Calculated properties

1. HfZrO4 (HZO) [Pc], complex formed by a fluorine-on-oxygen substitution and a lanthanum-on-hafnium substitution, chemically ordered alloy: PBE0 binding energy (positive if they attract) (F_O(+1) + La_Hf(0) → F_O–La_Hf(+1)) 0.19 eV, binding energy (positive if they attract) (F_O(+1) + La_Hf(-1) → F_O–La_Hf(0)) 0.34 eV, binding energy (positive if they attract) (F_O(0) + La_Hf(-1) → F_O–La_Hf(-1)) 0.34 eV, binding energy (positive if they attract) (F_O(-1) + La_Hf(-1) → F_O–La_Hf(-2)) 0.40 eV